Relaxed structures from a DFT study of interstitial Mn at the Lomer edge dislocation in Si (Fd-3m)

They can include metastable forms and reference structures, such as a clean host or a free molecule. Learned potentials proposed many of the starting structures, and made any amorphous part.

The defect in the dipole's cell (MnSi560, charge +1, net moment 4 μB), relaxed in r2SCAN:
561
Lattice="19.118 -19.3038 -1.9265 19.1181 19.3038 1.9234 0 0 15.3992" pbc="T T T"
Si 19.199 -17.249 -0.001
Si 21.216 -15.868 -0.002
Si 17.393 -15.838 -0.001
Si 15.892 -11.68 -0.001
Si 19.626 -11.741 -0.001
Si 23.463 -11.741 0
Si 12.125 -11.555 -0.001
Si 25.445 -10.382 0.001
Si 10.193 -10.291 -0.001
Si 14.048 -10.293 -0.001
Si 17.782 -10.319 -0.001
Si 21.55 -10.348 -0.001
Si 8.273 -6.472 -0.001
Si 12.114 -6.472 -0.001
Si 15.824 -6.311 -0.001
Si 19.527 -6.197 -0.001
Si 23.391 -6.173 -0.007
Si 27.358 -6.095 0.008
Si 31.285 -6.046 -0.006
Si 10.193 -5.238 -0.001
Si 6.49 -5.023 -0.001
Si 13.897 -5.023 -0.001
Si 17.575 -4.815 -0.001
Si 21.391 -4.807 0.002
Si 25.265 -4.717 0.005
Si 33.343 -4.742 0.002
Si 29.344 -4.553 0.011
Si 9.002 -1.246 -0.001
Si 11.384 -1.246 0
Si 5.411 -0.767 0
Si 14.973 -0.765 -0.001
Si 1.542 -0.71 0
Si 18.842 -0.708 0.001
Si 35.909 -0.666 -0.001
Si 22.705 -0.645 0.017
Si 26.653 -0.545 0.005
Si 31.975 -0.526 0.015
Si 18.85 -18.593 1.924
Si 17.579 -14.484 1.924
Si 21.392 -14.498 1.924
Si 19.531 -13.107 1.924
Si 23.394 -13.14 1.925
Si 15.825 -12.992 1.924
Si 10.193 -9.011 1.924
Si 14.048 -9.01 1.924
Si 17.78 -8.984 1.924
Si 21.548 -8.955 1.922
Si 25.438 -8.941 1.921
Si 29.321 -8.932 1.921
Si 8.261 -7.747 1.924
Si 12.125 -7.746 1.924
Si 15.891 -7.623 1.924
Si 19.624 -7.562 1.924
Si 23.467 -7.568 1.925
Si 10.193 -3.993 1.924
Si 6.583 -3.723 1.924
Si 13.803 -3.722 1.924
Si 17.385 -3.46 1.924
Si 21.211 -3.435 1.925
Si 25.162 -3.321 1.93
Si 33.467 -3.342 1.925
Si 29.313 -3.088 1.929
Si 8.504 -2.478 1.924
Si 11.882 -2.478 1.925
Si 4.986 -2.099 1.925
Si 15.399 -2.098 1.924
Si 19.193 -2.052 1.924
Si 23.047 -2.014 1.929
Si 35.573 -2.019 1.923
Si 27.058 -1.886 1.928
Si 31.577 -1.889 1.928
Si 7.938 1.893 1.924
Si 12.447 1.893 1.925
Si 3.938 2.02 1.925
Si 16.448 2.022 1.925
Si 20.301 2.063 1.928
Si 24.101 2.105 1.926
Si 34.524 2.106 1.926
Si 27.62 2.477 1.921
Si 31 2.48 1.923
Si 10.193 3.107 1.925
Si 6.043 3.34 1.925
Si 14.341 3.341 1.925
Si 18.284 3.442 1.925
Si 22.113 3.465 1.925
Si 25.7 3.725 1.922
Si 32.923 3.725 1.922
Si 29.309 3.993 1.921
Si 8.258 7.476 1.924
Si 12.136 7.474 1.927
Si 16.038 7.569 1.925
Si 19.879 7.564 1.924
Si 23.612 7.625 1.923
Si 27.38 7.749 1.923
Si 10.199 8.913 1.928
Si 14.058 8.931 1.926
Si 17.955 8.956 1.924
Si 21.723 8.986 1.923
Si 25.456 9.011 1.923
Si 23.681 12.994 1.923
Si 16.116 13.133 1.925
Si 19.978 13.108 1.924
Si 18.115 14.497 1.925
Si 21.929 14.487 1.924
Si 27.373 -7.5 1.959
Si 19.198 -17.25 3.849
Si 21.215 -15.868 3.848
Si 17.391 -15.84 3.848
Si 15.891 -11.68 3.849
Si 19.627 -11.739 3.848
Si 23.466 -11.734 3.847
Si 12.124 -11.557 3.849
Si 10.193 -10.291 3.849
Si 14.048 -10.294 3.849
Si 17.781 -10.319 3.849
Si 21.55 -10.345 3.848
Si 8.272 -6.472 3.849
Si 12.113 -6.472 3.849
Si 15.824 -6.31 3.849
Si 19.527 -6.194 3.848
Si 23.392 -6.164 3.848
Si 31.278 -6.032 3.848
Si 10.193 -5.238 3.849
Si 6.49 -5.023 3.849
Si 13.896 -5.023 3.849
Si 17.575 -4.815 3.848
Si 21.39 -4.806 3.849
Si 25.281 -4.735 3.848
Si 33.34 -4.739 3.849
Si 29.317 -4.566 3.848
Si 9.002 -1.246 3.849
Si 11.384 -1.246 3.849
Si 5.411 -0.767 3.85
Si 14.974 -0.765 3.849
Si 1.54 -0.71 3.85
Si 18.845 -0.708 3.849
Si 35.905 -0.665 3.848
Si 7.545 0.543 3.849
Si 12.84 0.544 3.849
Si 3.604 0.667 3.85
Si 16.781 0.669 3.849
Si 20.651 0.716 3.849
Si 24.525 0.771 3.849
Si 34.101 0.77 3.848
Si 28.122 1.249 3.848
Si 30.503 1.248 3.848
Si 10.194 4.568 3.85
Si 6.168 4.738 3.85
Si 18.109 4.811 3.85
Si 21.927 4.82 3.849
Si 25.608 5.026 3.848
Si 33.015 5.025 3.847
Si 29.31 5.239 3.846
Si 19.974 6.198 3.849
Si 23.679 6.312 3.848
Si 27.391 6.474 3.847
Si 31.231 6.473 3.846
Si 17.957 10.346 3.849
Si 21.724 10.32 3.848
Si 25.456 10.294 3.848
Si 14.061 10.368 3.849
Si 19.879 11.741 3.849
Si 23.613 11.682 3.848
Si 22.118 15.843 3.849
Si 18.294 15.867 3.849
Si 20.31 17.251 3.848
Si 25.448 -10.373 3.851
Si 27.349 -6.019 3.857
Si 22.715 -0.659 3.851
Si 26.661 -0.536 3.851
Si 31.966 -0.537 3.851
Si 14.219 4.737 3.851
Si 8.231 6.031 3.85
Si 12.157 6.029 3.852
Si 16.108 6.168 3.85
Si 16.04 11.733 3.851
Si 12.134 11.819 3.853
Si 18.85 -18.593 5.773
Si 17.58 -14.483 5.772
Si 21.394 -14.497 5.772
Si 19.532 -13.105 5.772
Si 23.395 -13.137 5.772
Si 15.825 -12.992 5.774
Si 10.193 -9.011 5.774
Si 14.048 -9.01 5.773
Si 17.78 -8.984 5.773
Si 21.549 -8.954 5.772
Si 25.446 -8.932 5.772
Si 29.314 -8.925 5.772
Si 8.261 -7.746 5.774
Si 12.125 -7.746 5.774
Si 15.891 -7.623 5.773
Si 19.624 -7.562 5.773
Si 23.467 -7.568 5.772
Si 27.376 -7.484 5.772
Si 10.193 -3.993 5.774
Si 6.583 -3.723 5.774
Si 13.803 -3.722 5.774
Si 17.386 -3.459 5.773
Si 21.211 -3.433 5.773
Si 25.157 -3.331 5.772
Si 33.466 -3.34 5.772
Si 29.316 -3.099 5.772
Si 8.504 -2.478 5.774
Si 11.882 -2.478 5.774
Si 4.986 -2.099 5.774
Si 15.399 -2.098 5.773
Si 19.194 -2.052 5.773
Si 23.049 -2.015 5.773
Si 35.571 -2.019 5.772
Si 27.056 -1.89 5.772
Si 31.573 -1.89 5.772
Si 7.938 1.893 5.774
Si 12.448 1.893 5.774
Si 3.937 2.02 5.774
Si 16.449 2.021 5.774
Si 20.304 2.059 5.773
Si 24.101 2.104 5.773
Si 34.522 2.104 5.772
Si 27.622 2.482 5.772
Si 31.001 2.481 5.773
Si 10.192 3.107 5.774
Si 6.043 3.34 5.774
Si 14.342 3.341 5.775
Si 18.287 3.44 5.774
Si 22.114 3.464 5.773
Si 25.7 3.725 5.773
Si 32.923 3.725 5.772
Si 29.312 3.995 5.772
Si 8.257 7.481 5.774
Si 12.132 7.482 5.773
Si 16.037 7.571 5.774
Si 19.879 7.564 5.774
Si 23.613 7.624 5.773
Si 27.38 7.748 5.773
Si 10.193 8.924 5.777
Si 14.057 8.934 5.775
Si 17.955 8.957 5.774
Si 21.723 8.985 5.773
Si 25.456 9.011 5.773
Si 23.681 12.994 5.773
Si 16.113 13.136 5.774
Si 19.977 13.108 5.774
Si 18.114 14.497 5.774
Si 21.928 14.487 5.773
Si 19.199 -17.249 7.697
Si 21.215 -15.868 7.696
Si 17.393 -15.838 7.696
Si 15.892 -11.68 7.698
Si 19.627 -11.739 7.698
Si 23.466 -11.735 7.697
Si 12.125 -11.555 7.699
Si 25.448 -10.373 7.694
Si 10.193 -10.291 7.699
Si 14.049 -10.293 7.698
Si 17.782 -10.319 7.698
Si 21.55 -10.345 7.697
Si 8.272 -6.472 7.699
Si 12.113 -6.472 7.698
Si 15.824 -6.31 7.698
Si 19.527 -6.194 7.697
Si 23.392 -6.164 7.696
Si 27.349 -6.019 7.687
Si 31.278 -6.032 7.697
Si 10.193 -5.238 7.699
Si 6.49 -5.023 7.699
Si 13.896 -5.023 7.698
Si 17.575 -4.815 7.697
Si 21.39 -4.806 7.696
Si 25.281 -4.735 7.696
Si 33.34 -4.739 7.696
Si 29.317 -4.566 7.697
Si 9.002 -1.246 7.698
Si 11.384 -1.246 7.699
Si 5.41 -0.767 7.699
Si 14.974 -0.765 7.698
Si 1.54 -0.71 7.699
Si 18.846 -0.708 7.697
Si 22.715 -0.659 7.694
Si 35.905 -0.666 7.696
Si 26.661 -0.536 7.693
Si 31.965 -0.537 7.694
Si 7.545 0.543 7.699
Si 12.84 0.543 7.699
Si 3.604 0.667 7.699
Si 16.782 0.668 7.698
Si 20.651 0.716 7.696
Si 24.525 0.771 7.697
Si 34.1 0.77 7.696
Si 28.122 1.249 7.696
Si 30.503 1.247 7.697
Si 10.193 4.57 7.699
Si 6.169 4.739 7.699
Si 14.217 4.74 7.699
Si 18.109 4.811 7.697
Si 21.926 4.82 7.697
Si 25.608 5.026 7.698
Si 33.015 5.025 7.697
Si 29.31 5.239 7.699
Si 8.231 6.032 7.699
Si 12.154 6.034 7.699
Si 16.107 6.169 7.698
Si 19.974 6.198 7.698
Si 23.679 6.312 7.698
Si 27.391 6.474 7.698
Si 31.231 6.473 7.698
Si 17.956 10.347 7.699
Si 21.724 10.321 7.698
Si 25.456 10.294 7.698
Si 14.059 10.371 7.699
Si 16.039 11.734 7.699
Si 19.879 11.742 7.698
Si 23.613 11.682 7.698
Si 12.132 11.822 7.699
Si 22.118 15.843 7.698
Si 18.293 15.868 7.698
Si 20.309 17.25 7.698
Si 18.853 -18.592 9.622
Si 17.579 -14.484 9.622
Si 21.392 -14.499 9.621
Si 19.531 -13.107 9.622
Si 23.394 -13.141 9.62
Si 15.825 -12.992 9.623
Si 10.193 -9.011 9.624
Si 14.048 -9.009 9.623
Si 17.78 -8.984 9.623
Si 21.548 -8.955 9.623
Si 25.438 -8.942 9.623
Si 29.321 -8.933 9.624
Si 8.261 -7.746 9.624
Si 12.125 -7.746 9.623
Si 15.892 -7.622 9.623
Si 19.624 -7.562 9.621
Si 23.467 -7.568 9.619
Si 27.373 -7.501 9.584
Si 10.193 -3.993 9.624
Si 6.583 -3.723 9.624
Si 13.804 -3.722 9.623
Si 17.386 -3.46 9.622
Si 21.211 -3.435 9.62
Si 25.161 -3.321 9.614
Si 33.467 -3.342 9.62
Si 29.312 -3.088 9.616
Si 8.504 -2.478 9.623
Si 11.882 -2.478 9.624
Si 4.986 -2.099 9.624
Si 15.399 -2.098 9.623
Si 19.194 -2.052 9.622
Si 23.046 -2.014 9.616
Si 35.573 -2.019 9.621
Si 27.058 -1.886 9.617
Si 31.577 -1.89 9.617
Si 7.938 1.893 9.623
Si 12.447 1.893 9.623
Si 3.938 2.02 9.624
Si 16.448 2.022 9.622
Si 20.301 2.063 9.618
Si 24.101 2.105 9.62
Si 34.524 2.106 9.617
Si 27.62 2.477 9.623
Si 31 2.48 9.622
Si 10.192 3.108 9.623
Si 6.044 3.341 9.623
Si 14.342 3.341 9.622
Si 18.285 3.442 9.622
Si 22.113 3.465 9.622
Si 25.7 3.725 9.623
Si 32.923 3.725 9.622
Si 29.309 3.993 9.624
Si 8.257 7.481 9.624
Si 12.132 7.482 9.624
Si 16.037 7.57 9.623
Si 19.879 7.564 9.623
Si 23.612 7.625 9.622
Si 27.38 7.749 9.622
Si 10.193 8.924 9.621
Si 14.057 8.934 9.623
Si 17.955 8.957 9.623
Si 21.723 8.986 9.623
Si 25.456 9.011 9.623
Si 23.681 12.994 9.622
Si 16.113 13.136 9.623
Si 19.977 13.108 9.623
Si 18.114 14.497 9.623
Si 21.928 14.487 9.623
Si 19.199 -17.249 11.548
Si 21.216 -15.868 11.547
Si 17.393 -15.838 11.547
Si 15.892 -11.68 11.548
Si 19.626 -11.741 11.547
Si 23.463 -11.741 11.545
Si 12.125 -11.555 11.548
Si 25.445 -10.383 11.544
Si 10.193 -10.29 11.549
Si 14.049 -10.293 11.548
Si 17.782 -10.319 11.548
Si 21.55 -10.348 11.546
Si 8.273 -6.472 11.549
Si 12.114 -6.472 11.548
Si 15.824 -6.311 11.548
Si 19.527 -6.197 11.547
Si 27.357 -6.096 11.536
Si 10.193 -5.238 11.549
Si 6.49 -5.023 11.549
Si 13.897 -5.023 11.548
Si 17.576 -4.815 11.547
Si 21.391 -4.807 11.543
Si 25.266 -4.717 11.539
Si 33.343 -4.742 11.542
Si 29.343 -4.553 11.535
Si 9.002 -1.246 11.548
Si 11.384 -1.246 11.549
Si 5.411 -0.767 11.549
Si 14.973 -0.765 11.547
Si 1.542 -0.71 11.549
Si 18.842 -0.708 11.545
Si 35.909 -0.666 11.544
Si 22.705 -0.645 11.529
Si 26.652 -0.545 11.539
Si 31.975 -0.526 11.53
Si 7.545 0.543 11.548
Si 12.839 0.544 11.548
Si 3.604 0.667 11.549
Si 16.779 0.67 11.547
Si 20.641 0.724 11.544
Si 24.522 0.775 11.547
Si 34.109 0.776 11.543
Si 30.501 1.248 11.548
Si 10.194 4.568 11.548
Si 6.168 4.738 11.548
Si 14.219 4.737 11.547
Si 18.11 4.81 11.547
Si 21.927 4.82 11.547
Si 25.607 5.026 11.547
Si 33.015 5.026 11.547
Si 29.311 5.24 11.547
Si 8.232 6.031 11.547
Si 12.157 6.029 11.546
Si 16.108 6.168 11.548
Si 19.974 6.198 11.548
Si 23.679 6.313 11.547
Si 27.391 6.475 11.548
Si 31.232 6.474 11.547
Si 17.957 10.346 11.548
Si 21.724 10.321 11.547
Si 25.456 10.295 11.547
Si 14.061 10.368 11.548
Si 16.04 11.733 11.547
Si 19.879 11.741 11.548
Si 23.613 11.682 11.547
Si 12.134 11.819 11.545
Si 22.118 15.843 11.548
Si 18.294 15.867 11.548
Si 20.31 17.251 11.547
Si 23.391 -6.173 11.552
Si 31.285 -6.046 11.55
Si 28.117 1.243 11.55
Si 18.853 -18.592 13.473
Si 17.579 -14.484 13.473
Si 21.393 -14.498 13.472
Si 19.531 -13.107 13.472
Si 23.394 -13.14 13.472
Si 15.825 -12.992 13.473
Si 10.193 -9.011 13.474
Si 14.048 -9.009 13.473
Si 17.781 -8.984 13.473
Si 21.546 -8.96 13.472
Si 25.43 -8.959 13.472
Si 29.339 -8.954 13.472
Si 8.261 -7.746 13.474
Si 12.125 -7.746 13.473
Si 15.892 -7.622 13.473
Si 19.625 -7.562 13.472
Si 23.466 -7.577 13.472
Si 27.384 -7.565 13.472
Mn 27.296 -4.557 13.473
Si 10.193 -3.993 13.474
Si 6.583 -3.723 13.474
Si 13.803 -3.723 13.473
Si 17.381 -3.461 13.472
Si 21.192 -3.448 13.472
Si 33.491 -3.355 13.472
Si 25.06 -3.296 13.472
Si 29.406 -3.067 13.473
Si 8.505 -2.478 13.473
Si 11.881 -2.478 13.474
Si 4.987 -2.099 13.474
Si 15.396 -2.097 13.473
Si 19.185 -2.048 13.473
Si 22.979 -1.973 13.472
Si 35.584 -2.016 13.472
Si 27.049 -1.891 13.472
Si 31.647 -1.859 13.472
Si 7.938 1.893 13.473
Si 12.448 1.893 13.473
Si 3.937 2.02 13.474
Si 16.448 2.022 13.473
Si 20.303 2.062 13.473
Si 24.1 2.105 13.473
Si 34.524 2.106 13.471
Si 27.621 2.48 13.472
Si 31.001 2.481 13.472
Si 10.193 3.107 13.473
Si 6.043 3.34 13.473
Si 14.342 3.341 13.473
Si 18.285 3.442 13.473
Si 22.113 3.466 13.473
Si 25.7 3.726 13.472
Si 32.923 3.726 13.472
Si 29.311 3.994 13.472
Si 8.258 7.476 13.473
Si 12.136 7.474 13.471
Si 16.038 7.569 13.473
Si 19.879 7.564 13.473
Si 23.612 7.625 13.472
Si 27.38 7.749 13.472
Si 10.199 8.913 13.469
Si 14.058 8.931 13.472
Si 17.955 8.956 13.473
Si 21.723 8.986 13.472
Si 25.456 9.011 13.472
Si 23.681 12.994 13.472
Si 16.116 13.133 13.472
Si 19.977 13.108 13.473
Si 18.115 14.497 13.472
Si 21.929 14.487 13.473
Si 7.545 0.543 15.399
Si 12.839 0.544 15.398
Si 3.605 0.667 15.399
Si 16.779 0.67 15.398
Si 20.641 0.724 15.401
Si 24.523 0.775 15.398
Si 34.109 0.776 15.399
Si 28.118 1.243 15.393
Si 30.501 1.249 15.396
Si 10.194 4.567 15.398
Si 6.168 4.737 15.398
Si 14.219 4.738 15.399
Si 18.11 4.81 15.399
Si 21.927 4.82 15.399
Si 25.607 5.026 15.397
Si 33.015 5.026 15.397
Si 29.311 5.24 15.397
Si 8.232 6.029 15.398
Si 12.156 6.03 15.398
Si 16.108 6.168 15.399
Si 19.974 6.198 15.398
Si 23.679 6.313 15.397
Si 27.391 6.475 15.397
Si 31.232 6.474 15.396
Si 17.958 10.346 15.398
Si 21.724 10.32 15.398
Si 25.456 10.295 15.397
Si 14.065 10.363 15.398
Si 16.041 11.733 15.399
Si 19.88 11.742 15.398
Si 23.613 11.682 15.397
Si 12.139 11.811 15.398
Si 22.12 15.842 15.398
Si 18.299 15.865 15.398
Si 20.313 17.251 15.398
